formula	symmetry	case	functional	result
cubic MoWO6	Fm-3m	(001) plane strained biaxially by +3%	PET-OMat-S (machine-learned potential)	volume per atom 14.9 Å^3/atom
MnNi2Al	Fm-3m	+3% uniaxial strain along [001]	SevenNet-0 (machine-learned potential)	volume per atom 12.1 Å^3/atom
orthorhombic Cu4CoIrMoW	Amm2	(001) plane strained biaxially by +1%	PBEsol	volume per atom 12.8 Å^3/atom
In2Ga2PAs3	R3m	-	LDA	ΔE_f -0.23 eV/atom
cubic Ir4TiHf	F-43m	-	PET-MAD-S 1.6 (machine-learned potential)	ΔE_f -0.60 eV/atom
orthorhombic Nb2S5	Pmm2	-	PBE	calculated band-gap energy 0.00 eV
monoclinic BiCl3	C2/m	-	HSE06@PBE	calculated smallest valence-to-conduction band gap at the same k-point 4.079 eV
orthorhombic AlBiPAs	Pmm2	1 GPa	SevenNet-l3i5 (machine-learned potential)	volume per atom 27.7 Å^3/atom